Simulation summary

Task: estimate the PBEsol result for W2C (space group P-31m) (+2% biaxial (11-20) strain at constant perpendicular cell length).
Answer: calculated band gap 0.0 eV
When unstrained W2C (orthorhombic, Pbcn) is measured, the band gap is 0 eV (metallic, no gap).

Q: What does TM give for GaPt2S3 (space group Cm) (remark: doubtful: it includes the strain energy of another functional's geometry)?
A: The formation energy is -0.3 eV per atom.

Task: estimate the AM05 result for Pd2SrSi2 (space group P4/nmm) (applied [001]–[110] shear of +2.25%).
Answer: density of states within about 0.2 eV of the Fermi level 0.455 states/eV per atom

Task: estimate the vdW-DF-cx result for thortveitite-type In2Ge2O7 (space group C2/m) (-3.6% biaxial strain in the (100) plane).
Answer: energy relative to the unstrained cell 17.24 meV/atom and mean in-plane stress, positive in tension -5.989 GPa

Q: What does PET-OMat-S (machine-learned potential) give for SnMg2Cs4Si (space group Amm2)?
A: The formation energy is 0.0 eV per atom.

Q: What does PET-MAD-S 1.6 (machine-learned potential) give for IrGa6TeSe (space group P-62c) (remark: without LO-TO splitting)?
A: The highest zone-center phonon frequency is 211 cm⁻¹.

Task: estimate the r2SCAN result for In7Pd3 (space group Im-3m) (uniaxial [001] strain of -1.2%) (remark: doubtful).
Answer: density of states within about 0.4 eV of the Fermi level 0.270 states/eV per atom

Q: What does optPBE-vdW give for AuNaO2 (space group C2/m)?
A: The volume is 14 Å³ per atom.

Q: What does mBEEF give for Nb3HfCN2 (space group Imm2)?
A: The density of states within about 0.2 eV of the Fermi level is 0.425 states/eV per atom.

Q: What does rev-vdW-DF2 give for Pt4MoSe10 (space group C2/m)?
A: The density of states within about 0.4 eV of the Fermi level is 0.415 states/eV per atom, the spin polarisation near the Fermi level is 8.98 % and the largest spin moment on one atom is 0.886 μB.

Q: What does MACE-MPA-0 (machine-learned potential) give for Ni6Ca2SiC (space group R-3m)?
A: The formation energy is -0.3 eV per atom.

Task: estimate the HSE06 result for Al4Ni2PtIr (space group I4mm).
Answer: volume 13 Å³ per atom